Simulation summary

Within PW91, NbTiO$_4$ (#65) is found to have a V/N of 11.3 Å3/atom.